Ba2SrO3 (space group Fddd) / r²SCAN / field gradient Vzz (Sr): 1.54 ×10²¹ V/m² / field gradient's asymmetry (Sr): 0.10 / quadrupole coupling size (Sr): 11.4 MHz / highest NQR line (Sr): 1.89 MHz
ZnGa3Al2 (space group #2) / r²SCAN / field gradient Vzz (Zn): -2.12 ×10²¹ V/m² / field gradient's asymmetry (Zn): 0.80 / quadrupole coupling size (Zn): 6.24 MHz / highest NQR line (Zn): 1.70 MHz / field gradient Vzz (Al): -0.87 ×10²¹ V/m² / field gradient's asymmetry (Al): 0.42
Y6Se5S (space group #12) / r²SCAN / field gradient Vzz (S): 0.22 ×10²¹ V/m² / field gradient's asymmetry (S): 0.51 / quadrupole coupling size (S): 0.370 MHz / highest NQR line (S): 0.193 MHz
Ca2Cu15Zn2 (space group R-3m) / r²SCAN / field gradient Vzz (Ca): 1.12 ×10²¹ V/m² / field gradient's asymmetry (Ca): 0.00 / quadrupole coupling size (Ca): 1.11 MHz / highest NQR line (Ca): 0.238 MHz / field gradient Vzz (Zn): 2.65 ×10²¹ V/m² / field gradient's asymmetry (Zn): 0.00